Calculations on monoclinic S2SnZn (Pm, monoclinic) (+2% [100] uniaxial strain, lateral dimensions fixed) with rVV10 yield a mean nearest-neighbour distance of 2.397 Å, a smallest first-neighbour distance of tin of 2.678 Å and a distance from Sn to its farthest first-shell neighbor of 2.698 Å. Calculations on Pb2CdSn3Te6 (P4/mmm) (+1% uniaxial strain along [110], other dimensions held) with DFT (PBEsol) yield a mean nearest-neighbour distance of 3.080 Å, a smallest first-neighbour distance of tin of 3.055 Å and a distance from Sn to its farthest first-shell neighbor of 3.187 Å. Calculations on trigonal AlGa3N4 (P3m1, trigonal) (+2.4% equibiaxial strain in (10-10), other strain components zero) with DFT (PBEsol) yield a mean nearest-neighbour distance of 1.950 Å, a smallest first-neighbour distance of nitrogen of 1.933 Å and a distance from N to its farthest first-shell neighbor of 1.999 Å. With r2SCAN meta-GGA, we obtain for monoclinic Ge3O8Si (C2/m, monoclinic) (-2.4% [001] uniaxial strain, lateral dimensions fixed) a mean nearest-neighbour distance of 1.811 Å, a smallest first-neighbour distance of germanium of 1.846 Å and a distance from Ge to its farthest first-shell neighbor of 1.887 Å. With DFT (PBEsol), we obtain for aluminium arsenide (-4.5% equibiaxial strain in (110), other strain components zero) a mean nearest-neighbour distance of 2.378 Å, a smallest first-neighbour distance of aluminum of 2.378 Å and a distance from Al to its farthest first-shell neighbor of 2.397 Å. With DFT (PBE), we obtain for rhombohedral Bi2LiNaO6 (R3, rhombohedral) (in the unit cell of NaLiNb2O6) a mean nearest-neighbour distance of 2.069 Å and an average distance from the Bi site to the atoms in its nearest-neighbour shell of 2.091 Å. Calculations on orthorhombic AlGaInSb3 (Imm2, orthorhombic) (+1% [001] uniaxial strain, lateral dimensions fixed) with DFT (PBEsol) yield a mean nearest-neighbour distance of 2.698 Å, a smallest first-neighbour distance of gallium of 2.673 Å and a distance from Ga to its farthest first-shell neighbor of 2.682 Å. Calculations on orthorhombic Ge2TiV (Pmm2, orthorhombic) (sheared by +2.25% between the [001] and [010] axes) with DFT (PBE) yield a mean nearest-neighbour distance of 2.635 Å, a smallest first-neighbour distance of titanium of 2.666 Å and a distance from Ti to its farthest first-shell neighbor of 2.946 Å.